{"formula": "Bi2Fe2O7", "sg": "Fd-3m", "xc": "r2SCAN+U", "minimum Fe–O interatomic distance [Å]": 1.97, "minimum Bi–O interatomic distance [Å]": 2.22}